Relaxed structures from a DFT study of atomic Cl adsorbed on Ni/Si-terminated NiSi(111) precovered with 1.9 Me-amd per nm²

They can include metastable forms and reference structures, such as a clean host or a free molecule. Learned potentials proposed many of the starting structures, and made any amorphous part.

A slab (C12ClH27N6Ni56Si64), relaxed in rev-vdW-DF2 with the first 68 atoms held:
166
Lattice="12.7812 0 0 -2.3901 12.0786 0 0 0 25" pbc="T T F"
Si 12.391 1.375 6
Si 5.402 4.395 6
Si 11.195 7.415 6
Si 4.207 10.434 6
Ni 7.761 0.351 6.214
Ni 0.773 3.371 6.214
Ni 6.566 6.391 6.214
Ni -0.422 9.41 6.214
Si 2.795 2.331 6.349
Si 8.588 5.351 6.349
Si 1.6 8.37 6.349
Si 7.393 11.39 6.349
Si 8.068 2.721 6.425
Si 1.08 5.741 6.425
Si 6.873 8.76 6.425
Si -0.115 11.78 6.425
Ni 10.09 1.681 6.56
Ni 3.102 4.701 6.56
Ni 8.895 7.721 6.56
Ni 1.907 10.74 6.56
Si 5.46 0.657 6.774
Si 11.253 3.677 6.774
Si 4.265 6.697 6.774
Si 10.058 9.716 6.774
Ni 4.741 2.824 7.511
Ni 10.534 5.844 7.511
Ni 3.546 8.863 7.511
Ni 9.339 11.883 7.511
Ni 1.213 1.257 7.78
Ni 7.007 4.277 7.78
Ni 0.018 7.296 7.78
Ni 5.811 10.316 7.78
Si 7.483 0.404 8.517
Si 0.494 3.424 8.517
Si 6.288 6.443 8.517
Si -0.701 9.463 8.517
Ni 8.646 2.4 8.731
Ni 1.658 5.42 8.731
Ni 7.451 8.439 8.731
Ni 0.463 11.459 8.731
Si 10.668 1.36 8.866
Si 3.16 1.75 8.942
Si 3.68 4.379 8.866
Si 8.953 4.77 8.942
Si 9.473 7.399 8.866
Si 1.965 7.789 8.942
Si 2.485 10.419 8.866
Si 7.758 10.809 8.942
Ni 5.182 0.71 9.077
Ni 10.975 3.73 9.077
Ni 3.987 6.749 9.077
Ni 9.78 9.769 9.077
Si 6.345 2.706 9.291
Si -0.643 5.725 9.291
Si 5.15 8.745 9.291
Si -1.838 11.765 9.291
Ni -0.167 1.853 10.028
Ni 5.627 4.873 10.028
Ni -1.362 7.892 10.028
Ni 4.432 10.912 10.028
Ni 9.087 0.286 10.296
Ni 2.099 3.305 10.296
Ni 7.892 6.325 10.296
Ni 0.903 9.345 10.296
Si 8.368 2.453 11.033
Si 1.38 5.472 11.033
Si 7.173 8.492 11.033
Si 0.185 11.512 11.033
Ni 3.714 1.444 11.254
Ni 9.524 4.468 11.261
Ni 2.514 7.484 11.265
Ni 8.314 10.5 11.263
Si 5.763 0.4 11.388
Si 11.026 0.79 11.432
Si 11.559 3.398 11.393
Si 4.56 6.414 11.415
Si 9.833 6.834 11.43
Si 10.351 9.434 11.395
Si 2.837 9.861 11.427
Si 4.035 3.815 11.463
Ni -0.942 5.746 11.549
Ni 4.838 8.768 11.54
Ni 6.056 2.753 11.593
Ni -2.14 11.783 11.55
Si 7.235 4.739 11.764
Si 1.418 1.719 11.873
Si 0.219 7.759 11.875
Si 6.02 10.771 11.864
Ni 7.704 0.904 12.594
Ni 0.716 3.934 12.596
Ni 6.511 6.936 12.572
Ni -0.495 9.966 12.605
Ni 9.939 2.356 12.814
Ni 2.96 5.401 12.836
Ni 8.733 8.379 12.819
Ni 1.756 11.431 12.813
Ni 11.527 0.473 13.644
Si 3.44 1.425 13.629
Si 9.178 4.396 13.638
Ni 10.308 6.484 13.632
Si 2.24 7.459 13.641
Ni 3.343 9.539 13.634
Si 8.052 10.46 13.65
Ni 4.534 3.507 13.693
Si 11.885 2.847 13.906
Ni 6.847 4.641 13.946
Si -0.492 5.45 13.877
Si 5.299 8.444 13.857
Si 10.656 8.873 13.919
Si -1.676 11.495 13.878
Si 3.716 11.899 13.903
Si 6.453 2.367 13.97
Si 4.924 5.878 13.991
Si 9.339 0.661 14.246
Ni 1.127 1.735 14.176
Si 8.111 6.607 14.238
Ni -0.086 7.777 14.181
Si 1.162 9.728 14.243
Ni 5.737 10.771 14.161
Si 2.347 3.705 14.255
N 9.006 1.014 15.996
H 10.106 2.791 15.956
N 2.027 4.05 16.009
H 3.282 5.723 16.009
N 0.874 10.085 16.001
H 2.192 11.708 15.989
N 5.619 11.021 16.147
N 0.991 1.995 16.163
N -0.255 8.077 16.16
Cl 7.839 7.078 16.317
H -1.009 6.15 16.454
H -1.916 12.077 16.491
C 9.384 2.286 16.611
H 4.008 9.731 16.582
C 1.411 11.285 16.637
C 8.34 0.073 16.728
H 8.517 2.961 16.725
C 1.328 3.133 16.731
C 2.52 5.266 16.654
H 5.618 8.997 16.66
C 0.128 9.201 16.723
H 1.718 6.012 16.794
H 0.641 12.066 16.768
C 0.296 0.982 16.948
H 11.982 1.135 16.937
C 5.051 9.911 16.897
C -1.033 7.128 16.952
H 10.685 7.424 17.02
H 9.864 2.139 17.592
H 2.998 5.046 17.621
H 1.874 11.056 17.611
H 0.645 0.945 17.993
H -0.627 7.009 17.97
H 5.088 10.052 17.986
C -0.249 9.553 18.14
C 8.005 0.412 18.159
H 7.666 1.455 18.223
C 0.949 3.476 18.151
H 0.77 4.553 18.25
H -0.273 10.638 18.287
H -1.24 9.151 18.383
H 0.038 2.949 18.452
H 4.818 11.853 18.55
H 8.885 0.31 18.815
H 1.751 3.206 18.858
H 0.472 9.131 18.861

A slab (C12ClH27N6Ni56Si64), relaxed in rev-vdW-DF2 with the first 68 atoms held:
166
Lattice="12.7812 0 0 -2.3901 12.0786 0 0 0 25" pbc="T T F"
Si 12.391 1.375 6
Si 5.402 4.395 6
Si 11.195 7.415 6
Si 4.207 10.434 6
Ni 7.761 0.351 6.214
Ni 0.773 3.371 6.214
Ni 6.566 6.391 6.214
Ni -0.422 9.41 6.214
Si 2.795 2.331 6.349
Si 8.588 5.351 6.349
Si 1.6 8.37 6.349
Si 7.393 11.39 6.349
Si 8.068 2.721 6.425
Si 1.08 5.741 6.425
Si 6.873 8.76 6.425
Si -0.115 11.78 6.425
Ni 10.09 1.681 6.56
Ni 3.102 4.701 6.56
Ni 8.895 7.721 6.56
Ni 1.907 10.74 6.56
Si 5.46 0.657 6.774
Si 11.253 3.677 6.774
Si 4.265 6.697 6.774
Si 10.058 9.716 6.774
Ni 4.741 2.824 7.511
Ni 10.534 5.844 7.511
Ni 3.546 8.863 7.511
Ni 9.339 11.883 7.511
Ni 1.213 1.257 7.78
Ni 7.007 4.277 7.78
Ni 0.018 7.296 7.78
Ni 5.811 10.316 7.78
Si 7.483 0.404 8.517
Si 0.494 3.424 8.517
Si 6.288 6.443 8.517
Si -0.701 9.463 8.517
Ni 8.646 2.4 8.731
Ni 1.658 5.42 8.731
Ni 7.451 8.439 8.731
Ni 0.463 11.459 8.731
Si 10.668 1.36 8.866
Si 3.16 1.75 8.942
Si 3.68 4.379 8.866
Si 8.953 4.77 8.942
Si 9.473 7.399 8.866
Si 1.965 7.789 8.942
Si 2.485 10.419 8.866
Si 7.758 10.809 8.942
Ni 5.182 0.71 9.077
Ni 10.975 3.73 9.077
Ni 3.987 6.749 9.077
Ni 9.78 9.769 9.077
Si 6.345 2.706 9.291
Si -0.643 5.725 9.291
Si 5.15 8.745 9.291
Si -1.838 11.765 9.291
Ni -0.167 1.853 10.028
Ni 5.627 4.873 10.028
Ni -1.362 7.892 10.028
Ni 4.432 10.912 10.028
Ni 9.087 0.286 10.296
Ni 2.099 3.305 10.296
Ni 7.892 6.325 10.296
Ni 0.903 9.345 10.296
Si 8.368 2.453 11.033
Si 1.38 5.472 11.033
Si 7.173 8.492 11.033
Si 0.185 11.512 11.033
Ni 9.553 4.468 11.248
Ni 2.511 7.471 11.247
Ni 3.74 1.453 11.277
Ni 8.309 10.507 11.288
Si 5.769 0.381 11.418
Si 11.032 0.787 11.443
Si 11.57 3.385 11.425
Si 4.512 6.394 11.414
Si 9.831 6.839 11.449
Si 10.339 9.436 11.413
Si 2.838 9.845 11.445
Si 4.039 3.806 11.491
Ni -0.952 5.742 11.545
Ni 4.826 8.759 11.516
Ni 6.077 2.747 11.591
Ni -2.123 11.796 11.593
Si 7.28 4.708 11.682
Si 1.436 1.717 11.753
Si 6.004 10.785 11.782
Si 0.225 7.744 11.872
Ni 7.679 0.933 12.638
Ni 0.721 3.916 12.607
Ni 6.424 6.919 12.6
Ni -0.499 9.942 12.607
Ni 9.951 2.349 12.813
Ni 1.741 11.377 12.81
Ni 8.709 8.356 12.854
Ni 3.018 5.358 12.96
Si 3.37 1.326 13.628
Si 2.245 7.431 13.609
Ni 11.477 0.43 13.661
Ni 4.553 3.377 13.725
Si 9.193 4.357 13.652
Ni 10.233 6.454 13.683
Si 5.451 8.611 13.743
Ni 3.372 9.497 13.675
Si 7.946 10.432 13.674
Ni 6.851 4.462 13.796
Ni 1.029 1.58 13.923
Si -0.541 5.418 13.855
Si 10.668 8.836 13.93
Si 11.88 2.813 13.995
Ni 5.648 10.795 13.99
Si -1.76 11.395 13.969
Si 3.653 11.868 13.971
Si 5.006 5.708 14.091
Si 9.282 0.664 14.243
Si 6.48 2.213 14.184
Si 2.337 3.523 14.248
Si 7.961 6.477 14.181
Ni -0.082 7.726 14.174
Si 1.16 9.69 14.235
N 5.116 6.464 15.821
N 7.461 6.873 15.915
H 1.436 11.991 15.883
N 9.135 1.163 16.016
N 7.02 2.222 16.017
H 3.088 5.992 16.003
N 0.95 9.968 16.018
N 0.003 7.869 16.175
H 5.021 2.795 16.28
H 9.515 6.94 16.259
H 8.462 12.07 16.266
Cl 1.951 3.688 16.38
H -1.069 6.088 16.386
C 6.214 6.952 16.432
C 3.837 6.588 16.532
H 3.487 7.636 16.539
C 8.164 1.88 16.616
C 8.596 7.297 16.747
C 1.353 11.218 16.658
C 10.287 0.743 16.833
H 8.669 8.398 16.814
C 0.508 8.924 16.773
C 5.961 2.817 16.851
H 10.979 1.58 17.027
C -0.446 6.752 16.999
H 6.165 3.877 17.085
H 2.336 11.138 17.157
H 0.402 6.146 17.366
H 0.596 11.558 17.381
H 3.907 6.204 17.562
H 9.962 0.295 17.784
H 5.818 2.248 17.781
H 8.547 6.862 17.757
C 6.035 7.643 17.761
H 5.107 8.227 17.761
H -1.047 7.086 17.863
C 8.396 2.322 18.041
H 6.861 8.329 17.968
H 9.458 2.518 18.218
H 7.838 3.238 18.261
C 0.638 9.001 18.274
H 5.972 6.919 18.591
H 1.417 9.709 18.576
H 0.883 8.016 18.69
H -0.309 9.329 18.735
H 8.073 1.551 18.76

A slab (C12ClH27N6Ni56Si64), relaxed in rev-vdW-DF2 with the first 68 atoms held:
166
Lattice="12.7812 0 0 -2.3901 12.0786 0 0 0 25" pbc="T T F"
Si 12.391 1.375 6
Si 5.402 4.395 6
Si 11.195 7.415 6
Si 4.207 10.434 6
Ni 7.761 0.351 6.214
Ni 0.773 3.371 6.214
Ni 6.566 6.391 6.214
Ni -0.422 9.41 6.214
Si 2.795 2.331 6.349
Si 8.588 5.351 6.349
Si 1.6 8.37 6.349
Si 7.393 11.39 6.349
Si 8.068 2.721 6.425
Si 1.08 5.741 6.425
Si 6.873 8.76 6.425
Si -0.115 11.78 6.425
Ni 10.09 1.681 6.56
Ni 3.102 4.701 6.56
Ni 8.895 7.721 6.56
Ni 1.907 10.74 6.56
Si 5.46 0.657 6.774
Si 11.253 3.677 6.774
Si 4.265 6.697 6.774
Si 10.058 9.716 6.774
Ni 4.741 2.824 7.511
Ni 10.534 5.844 7.511
Ni 3.546 8.863 7.511
Ni 9.339 11.883 7.511
Ni 1.213 1.257 7.78
Ni 7.007 4.277 7.78
Ni 0.018 7.296 7.78
Ni 5.811 10.316 7.78
Si 7.483 0.404 8.517
Si 0.494 3.424 8.517
Si 6.288 6.443 8.517
Si -0.701 9.463 8.517
Ni 8.646 2.4 8.731
Ni 1.658 5.42 8.731
Ni 7.451 8.439 8.731
Ni 0.463 11.459 8.731
Si 10.668 1.36 8.866
Si 3.16 1.75 8.942
Si 3.68 4.379 8.866
Si 8.953 4.77 8.942
Si 9.473 7.399 8.866
Si 1.965 7.789 8.942
Si 2.485 10.419 8.866
Si 7.758 10.809 8.942
Ni 5.182 0.71 9.077
Ni 10.975 3.73 9.077
Ni 3.987 6.749 9.077
Ni 9.78 9.769 9.077
Si 6.345 2.706 9.291
Si -0.643 5.725 9.291
Si 5.15 8.745 9.291
Si -1.838 11.765 9.291
Ni -0.167 1.853 10.028
Ni 5.627 4.873 10.028
Ni -1.362 7.892 10.028
Ni 4.432 10.912 10.028
Ni 9.087 0.286 10.296
Ni 2.099 3.305 10.296
Ni 7.892 6.325 10.296
Ni 0.903 9.345 10.296
Si 8.368 2.453 11.033
Si 1.38 5.472 11.033
Si 7.173 8.492 11.033
Si 0.185 11.512 11.033
Ni 9.545 4.462 11.233
Ni 3.731 1.444 11.257
Ni 2.536 7.481 11.26
Ni 8.304 10.496 11.25
Si 5.761 0.381 11.405
Si 11.568 3.388 11.41
Si 4.537 6.401 11.416
Si 10.294 9.415 11.421
Si 2.837 9.852 11.448
Si 11.051 0.755 11.463
Si 4.031 3.818 11.484
Si 9.825 6.832 11.461
Ni 4.821 8.759 11.507
Ni 6.065 2.741 11.611
Ni -0.941 5.753 11.586
Ni -2.102 11.769 11.588
Si 1.439 1.727 11.733
Si 7.264 4.714 11.698
Si 0.264 7.735 11.735
Si 6.017 10.774 11.873
Ni 7.699 0.882 12.609
Ni 0.707 3.934 12.587
Ni 6.433 6.932 12.633
Ni -0.559 9.902 12.574
Ni 9.971 2.326 12.798
Ni 1.713 11.382 12.82
Ni 3.019 5.397 12.943
Ni 8.714 8.341 12.889
Si 3.364 1.361 13.634
Si 9.16 4.325 13.604
Si 8.057 10.459 13.623
Ni 11.646 0.41 13.694
Ni 4.496 3.434 13.711
Ni 10.21 6.425 13.707
Si 2.164 7.405 13.654
Si 5.417 8.652 13.72
Ni 3.282 9.476 13.679
Ni 6.84 4.425 13.819
Ni 1.061 1.706 13.893
Ni -0.175 7.53 13.871
Si 3.665 11.844 13.926
Si 6.346 2.227 14.022
Si 11.887 2.811 13.99
Si -0.643 5.304 13.977
Si 10.658 8.717 14.046
Si -1.334 11.563 13.99
Si 5.009 5.743 14.083
Si 9.429 0.67 14.238
Si 2.309 3.616 14.244
Si 7.97 6.46 14.209
Si 1.036 9.617 14.206
Ni 5.737 10.857 14.178
N 10.701 9.571 15.607
C -1.017 10.623 15.711
N 0.323 10.025 15.75
H 9.943 2.944 15.887
H 3.064 6.223 15.912
N 5.152 6.347 15.875
N 9.202 0.996 16.014
N 7.523 6.507 16.003
H 8.794 8.913 16.153
N 5.672 11.078 16.155
Cl 1.858 3.757 16.343
H 9.581 6.208 16.269
H 4.371 9.46 16.263
H 9.019 10.652 16.37
C 9.529 9.671 16.461
C 3.881 6.424 16.613
C 6.29 6.506 16.568
C 9.706 2.204 16.662
C 8.597 0.034 16.763
H 0.231 0.069 16.773
H 1.658 8.827 16.828
H 1.991 0.237 16.873
C 8.682 6.303 16.896
C 4.97 10.076 16.947
C -1.221 11.584 16.879
H 3.724 7.429 17.034
C 0.726 9.387 16.996
H 10.628 2.018 17.24
H 8.942 2.647 17.321
H -0.04 8.67 17.349
H 3.825 5.669 17.409
H 8.57 5.378 17.483
H 5.678 9.412 17.478
H 9.784 9.507 17.524
H 8.842 7.15 17.579
H 4.283 10.526 17.683
H 0.914 10.126 17.795
H -1.226 11.07 17.855
C 6.214 6.629 18.068
C 8.568 0.196 18.261
H 5.276 7.087 18.393
H 6.268 5.628 18.53
H 7.043 7.223 18.467
H 9.481 0.684 18.622
H 7.712 0.821 18.567
H 6.082 11.307 18.762

A slab (C12ClH27N6Ni56Si64), relaxed in rev-vdW-DF2 with the first 68 atoms held:
166
Lattice="12.7812 0 0 -2.3901 12.0786 0 0 0 25" pbc="T T F"
Si 12.391 1.375 6
Si 5.402 4.395 6
Si 11.195 7.415 6
Si 4.207 10.434 6
Ni 7.761 0.351 6.214
Ni 0.773 3.371 6.214
Ni 6.566 6.391 6.214
Ni -0.422 9.41 6.214
Si 2.795 2.331 6.349
Si 8.588 5.351 6.349
Si 1.6 8.37 6.349
Si 7.393 11.39 6.349
Si 8.068 2.721 6.425
Si 1.08 5.741 6.425
Si 6.873 8.76 6.425
Si -0.115 11.78 6.425
Ni 10.09 1.681 6.56
Ni 3.102 4.701 6.56
Ni 8.895 7.721 6.56
Ni 1.907 10.74 6.56
Si 5.46 0.657 6.774
Si 11.253 3.677 6.774
Si 4.265 6.697 6.774
Si 10.058 9.716 6.774
Ni 4.741 2.824 7.511
Ni 10.534 5.844 7.511
Ni 3.546 8.863 7.511
Ni 9.339 11.883 7.511
Ni 1.213 1.257 7.78
Ni 7.007 4.277 7.78
Ni 0.018 7.296 7.78
Ni 5.811 10.316 7.78
Si 7.483 0.404 8.517
Si 0.494 3.424 8.517
Si 6.288 6.443 8.517
Si -0.701 9.463 8.517
Ni 8.646 2.4 8.731
Ni 1.658 5.42 8.731
Ni 7.451 8.439 8.731
Ni 0.463 11.459 8.731
Si 10.668 1.36 8.866
Si 3.16 1.75 8.942
Si 3.68 4.379 8.866
Si 8.953 4.77 8.942
Si 9.473 7.399 8.866
Si 1.965 7.789 8.942
Si 2.485 10.419 8.866
Si 7.758 10.809 8.942
Ni 5.182 0.71 9.077
Ni 10.975 3.73 9.077
Ni 3.987 6.749 9.077
Ni 9.78 9.769 9.077
Si 6.345 2.706 9.291
Si -0.643 5.725 9.291
Si 5.15 8.745 9.291
Si -1.838 11.765 9.291
Ni -0.167 1.853 10.028
Ni 5.627 4.873 10.028
Ni -1.362 7.892 10.028
Ni 4.432 10.912 10.028
Ni 9.087 0.286 10.296
Ni 2.099 3.305 10.296
Ni 7.892 6.325 10.296
Ni 0.903 9.345 10.296
Si 8.368 2.453 11.033
Si 1.38 5.472 11.033
Si 7.173 8.492 11.033
Si 0.185 11.512 11.033
Ni 9.553 4.468 11.247
Ni 2.511 7.47 11.247
Ni 3.74 1.453 11.277
Ni 8.308 10.506 11.288
Si 5.769 0.381 11.418
Si 11.032 0.787 11.443
Si 11.571 3.385 11.425
Si 4.512 6.394 11.415
Si 9.831 6.839 11.449
Si 10.338 9.436 11.413
Si 2.839 9.844 11.444
Si 4.039 3.806 11.491
Ni -0.952 5.742 11.545
Ni 4.827 8.759 11.516
Ni 6.077 2.747 11.591
Ni -2.123 11.795 11.594
Si 7.28 4.708 11.681
Si 1.436 1.717 11.753
Si 6.004 10.785 11.782
Si 0.226 7.743 11.871
Ni 7.679 0.933 12.638
Ni 0.721 3.916 12.607
Ni 6.424 6.919 12.6
Ni -0.499 9.941 12.607
Ni 9.951 2.349 12.813
Ni 1.741 11.377 12.81
Ni 8.709 8.356 12.854
Ni 3.018 5.357 12.96
Si 3.371 1.326 13.629
Si 2.246 7.431 13.609
Ni 11.477 0.429 13.662
Ni 4.552 3.376 13.726
Si 9.192 4.356 13.651
Ni 10.232 6.453 13.683
Si 5.451 8.611 13.744
Ni 3.373 9.496 13.675
Si 7.946 10.432 13.674
Ni 6.851 4.461 13.795
Ni 1.029 1.58 13.923
Si -0.542 5.417 13.855
Si 10.668 8.836 13.931
Si 11.88 2.813 13.995
Ni 5.648 10.795 13.991
Si -1.759 11.394 13.969
Si 3.654 11.868 13.97
Si 5.006 5.707 14.091
Si 9.282 0.665 14.244
Si 6.479 2.212 14.184
Si 2.337 3.522 14.249
Si 7.961 6.475 14.181
Ni -0.082 7.725 14.173
Si 1.16 9.689 14.235
N 5.117 6.462 15.821
N 7.462 6.866 15.916
H 1.441 11.987 15.883
N 9.135 1.164 16.016
N 7.02 2.224 16.017
H 3.086 5.995 16
N 0.952 9.965 16.018
N 0.004 7.867 16.174
H 5.022 2.799 16.28
H 9.516 6.921 16.261
H 8.464 12.073 16.266
Cl 1.951 3.688 16.381
H -1.075 6.09 16.388
C 6.216 6.944 16.435
C 3.838 6.586 16.533
H 3.491 7.636 16.545
C 8.164 1.882 16.615
C 1.357 11.214 16.658
C 10.288 0.746 16.833
C 5.962 2.822 16.85
C 8.599 7.279 16.752
H 8.677 8.379 16.825
C 0.512 8.92 16.773
H 10.978 1.584 17.027
C -0.44 6.747 16.997
H 6.168 3.882 17.082
H 2.34 11.132 17.157
H 0.41 6.134 17.348
H 0.601 11.556 17.381
H 3.905 6.197 17.561
H 9.963 0.298 17.784
H 5.82 2.254 17.782
H 8.547 6.837 17.758
C 6.038 7.627 17.768
H 5.114 8.216 17.771
H -1.027 7.078 17.871
C 8.397 2.326 18.04
H 6.868 8.307 17.981
H 9.46 2.524 18.216
H 7.839 3.241 18.26
C 0.647 8.991 18.274
H 5.971 6.897 18.592
H 1.408 9.717 18.578
H 0.922 8.009 18.68
H -0.307 9.286 18.741
H 8.076 1.555 18.76

A slab (C12H27N6Ni56Si64), relaxed in rev-vdW-DF2 with the first 68 atoms held:
165
Lattice="12.7812 0 0 -2.3901 12.0786 0 0 0 25" pbc="T T F"
Si 12.391 1.375 6
Si 5.402 4.395 6
Si 11.195 7.415 6
Si 4.207 10.434 6
Ni 7.761 0.351 6.214
Ni 0.773 3.371 6.214
Ni 6.566 6.391 6.214
Ni -0.422 9.41 6.214
Si 2.795 2.331 6.349
Si 8.588 5.351 6.349
Si 1.6 8.37 6.349
Si 7.393 11.39 6.349
Si 8.068 2.721 6.425
Si 1.08 5.741 6.425
Si 6.873 8.76 6.425
Si -0.115 11.78 6.425
Ni 10.09 1.681 6.56
Ni 3.102 4.701 6.56
Ni 8.895 7.721 6.56
Ni 1.907 10.74 6.56
Si 5.46 0.657 6.774
Si 11.253 3.677 6.774
Si 4.265 6.697 6.774
Si 10.058 9.716 6.774
Ni 4.741 2.824 7.511
Ni 10.534 5.844 7.511
Ni 3.546 8.863 7.511
Ni 9.339 11.883 7.511
Ni 1.213 1.257 7.78
Ni 7.007 4.277 7.78
Ni 0.018 7.296 7.78
Ni 5.811 10.316 7.78
Si 7.483 0.404 8.517
Si 0.494 3.424 8.517
Si 6.288 6.443 8.517
Si -0.701 9.463 8.517
Ni 8.646 2.4 8.731
Ni 1.658 5.42 8.731
Ni 7.451 8.439 8.731
Ni 0.463 11.459 8.731
Si 10.668 1.36 8.866
Si 3.16 1.75 8.942
Si 3.68 4.379 8.866
Si 8.953 4.77 8.942
Si 9.473 7.399 8.866
Si 1.965 7.789 8.942
Si 2.485 10.419 8.866
Si 7.758 10.809 8.942
Ni 5.182 0.71 9.077
Ni 10.975 3.73 9.077
Ni 3.987 6.749 9.077
Ni 9.78 9.769 9.077
Si 6.345 2.706 9.291
Si -0.643 5.725 9.291
Si 5.15 8.745 9.291
Si -1.838 11.765 9.291
Ni -0.167 1.853 10.028
Ni 5.627 4.873 10.028
Ni -1.362 7.892 10.028
Ni 4.432 10.912 10.028
Ni 9.087 0.286 10.296
Ni 2.099 3.305 10.296
Ni 7.892 6.325 10.296
Ni 0.903 9.345 10.296
Si 8.368 2.453 11.033
Si 1.38 5.472 11.033
Si 7.173 8.492 11.033
Si 0.185 11.512 11.033
Ni 9.527 4.439 11.211
Ni 3.714 1.446 11.254
Ni 2.512 7.484 11.261
Ni 8.314 10.501 11.261
Si 5.764 0.403 11.388
Si 11.029 0.792 11.428
Si 11.566 3.4 11.388
Si 4.551 6.415 11.402
Si 10.346 9.426 11.399
Si 2.835 9.863 11.429
Si 4.035 3.814 11.466
Ni -0.945 5.749 11.548
Si 9.819 6.814 11.47
Ni 4.836 8.772 11.538
Ni 6.06 2.757 11.592
Ni -2.139 11.782 11.55
Si 7.242 4.75 11.794
Si 1.417 1.722 11.874
Si 0.216 7.76 11.879
Si 6.02 10.774 11.862
Ni 6.513 6.927 12.519
Ni 7.703 0.91 12.593
Ni 0.712 3.943 12.603
Ni -0.497 9.969 12.604
Ni 9.943 2.362 12.804
Ni 2.966 5.407 12.837
Ni 8.72 8.373 12.84
Ni 1.758 11.434 12.812
Ni 11.531 0.487 13.642
Si 3.446 1.433 13.628
Si 9.218 4.423 13.589
Si 2.239 7.466 13.64
Ni 3.353 9.541 13.638
Si 8.062 10.476 13.644
Ni 4.54 3.518 13.695
Ni 10.308 6.522 13.685
Si 5.308 8.427 13.848
Si 11.879 2.86 13.907
Si -0.501 5.465 13.883
Si 10.653 8.897 13.93
Si -1.676 11.504 13.878
Si 3.719 11.907 13.909
Si 6.46 2.375 13.977
Ni 6.869 4.647 13.993
Si 4.947 5.888 13.99
Si 9.34 0.665 14.237
Ni 1.127 1.745 14.175
Ni -0.085 7.79 14.185
Si 1.167 9.735 14.241
Ni 5.742 10.769 14.155
Si 2.35 3.712 14.252
Si 8.085 6.578 14.299
H 10.077 2.808 15.935
N 9.011 1.012 15.991
N 2.034 4.058 16.008
H 3.276 5.739 15.995
N 0.884 10.097 16.001
H 2.197 11.724 15.979
N 5.644 11.011 16.145
N 0.995 2.005 16.165
N -0.244 8.091 16.167
H 0.461 0.012 16.488
H -0.992 6.163 16.47
C 9.374 2.29 16.6
C 2.527 5.275 16.65
H 5.639 8.98 16.63
H 4.036 9.723 16.607
C 1.423 11.299 16.634
C 8.36 0.064 16.725
H 8.496 2.949 16.725
C 1.336 3.141 16.732
C 0.142 9.216 16.728
H 1.721 6.016 16.801
H 0.652 12.077 16.77
C 5.088 9.897 16.896
C 0.3 0.995 16.953
H 11.989 1.161 16.96
C -1.022 7.145 16.96
H 10.694 7.438 17.017
H 9.87 2.152 17.575
H 3.017 5.057 17.611
H 1.895 11.071 17.604
H 0.664 0.947 17.993
H -0.626 7.035 17.984
H 5.156 10.022 17.987
C -0.227 9.57 18.147
C 8.037 0.397 18.16
H 7.674 1.431 18.227
C 0.964 3.484 18.154
H 0.791 4.561 18.258
H -0.251 10.655 18.291
H -1.216 9.169 18.398
H 0.051 2.96 18.457
H 4.872 11.82 18.565
H 8.929 0.319 18.803
H 1.767 3.207 18.857
H 0.498 9.151 18.864
